Formula; Space group; Functional; Calculated fundamental gap including spin–orbit effects [eV]
AgMg2InS4; Cm; derived from HSE06 and from r2SCAN's bands fitted to HSE06's (with spin-orbit coupling); 1.70